Simulation summary

Calculations on the reaction Hf(N(CH3)2)2(NH)* → Hf(N(CH3)2)(NH)* + N(CH3)2* on Hf/N-terminated HfN(100) with rev-vdW-DF2 (remark: this method puts whole depositions too far uphill; the program warned about an electronic state) yield a reaction energy (each species adsorbed separately) of 0.52 eV.
Calculations on the reaction Ni(CO)* + CO(g) → Ni(CO)2* at the added Ni atom (originally bonded to 4 Cl) on NiCl₂(101̄4) surface with one added formula unit of NiCl₂ (1.44 nm² supercell) with HSE06-D3(BJ)//r²SCAN+rVV10 (remark: not checked against measurements; another spin state is close in energy) yield a reaction energy of the ligand's uptake of -0.34 eV.
With transition-state theory on rev-vdW-DF2//r²SCAN+rVV10, we obtain for the reaction [C2H3O2]* + AlMe2(OiPr) → Me* + [C2H3O2]AlMe(OiPr)* (AlMe2(OiPr) = isopropoxodimethylaluminium) at a full inhibitor layer of acetic acid (bound by AcOH → C2H3O2* + ½ H2; 7.4 per nm²) on bare W(110) (1.48 nm² cell, gas at 10 Pa) (remark: not checked against measurements; a higher saddle may lie on the way; from a constrained structure, not a true saddle; with estimated vibrations) a Arrhenius activation energy of the reaction from the adsorbed state (250 °C) of 2.09 eV, a log10 of the rate constant of the reaction from the adsorbed state in s⁻¹ (250 °C) of -7.1, a log10 of the reverse rate constant in s⁻¹ (250 °C) of 10.9 and a log10 of the forward rate per site in s⁻¹, ignoring the reverse reaction (250 °C) of -10.5.
With HSE06 on r²SCAN geometries, we obtain for an O atom (bonded to 2 In, 1 Ga and 1 Zn; to 1 In, 1 Ga and 1 Zn without the defect; 3.88 Å from the defect) at an O vacancy (charge +2; the missing O was bonded to 2 In and 2 Zn; nearest metals Zn at 1.6 Å, Zn at 1.9 Å, In at 2.5 Å, In at 2.6 Å and Ga at 3.0 Å) in amorphous phase of InGaZnO₄ (270 K/ps quench) (remark: such values missed their lab check; a learned potential made the glass; includes a lasting rearrangement of the glass; the sign means little, as η is near 1) a quadrupole coupling C_Q of ¹⁷O of 3.14 MHz.
With transition-state theory on optB88-vdW//r²SCAN+rVV10, we obtain for the reaction O-[C3H9Si]* + Ru(acac)3 → O-Ru(acac)2* + [C3H9Si]acac (Ru(acac)3 = tris(acetylacetonato)ruthenium) at a full inhibitor layer of (dimethylamino)trimethylsilane (bound by SiMe3(NMe2) + H* → SiC3H9* + C2H7N; 2.8 per nm²) on amorphous SiO₂ surface bearing 4.1 OH groups per nm² (1.45 nm² slab cell, gas phase at 10 Pa) (remark: not checked against measurements; crowded by its periodic images; from a constrained structure, not a true saddle; one patch of a glass that a learned potential made; the slab has a lower form; with estimated vibrations) a log10 of the rate constant of the reaction from the adsorbed state in s⁻¹ (250 °C) of -29.6.
With r²SCAN-D4//ωB97X-D3(BJ), we obtain for the gas-phase dissociative electron attachment e⁻ + Si(iPr)F3 → Si(iPr)F2⁻ + F (remark: not checked against measurements) a thermochemical threshold energy at 0 K of 5.38 eV.
Calculations on an inhibitor layer of acetic acid (bound by AcOH + OH* → C2H3O2* + H2O) on amorphous HfO₂ surface bearing 6.7 OH groups per nm² (lateral cell area 1.19 nm², 0.8 molecules per square nanometre) with r²SCAN+rVV10 (remark: one patch of a glass that a learned potential made) yield a highest occupied level of the slab (relative to vacuum) of -5.73 eV and a lowest unoccupied level of the slab (relative to vacuum) of -1.41 eV.
Calculations on tetrakis(dimethylamido)hafnium adsorbed on a full inhibitor layer of benzotriazole (bound by benzotriazole → C6H5N3*; 1.9 per nm²), less one molecule per cell, on Ru(0001) (clean surface) (surface cell area 1.57 nm²) with transition-state theory on optB88-vdW//r²SCAN+rVV10 (remark: not checked against measurements; with estimated vibrations) yield a Arrhenius activation energy of molecular desorption (250 °C) of 2.17 eV, a log10 of the rate constant of molecular desorption in s⁻¹ (150 °C) of -2.3, a log10 of the rate constant of molecular desorption in s⁻¹ (250 °C) of 2.7 and a log10 of the rate constant of molecular desorption in s⁻¹ (350 °C) of 6.0.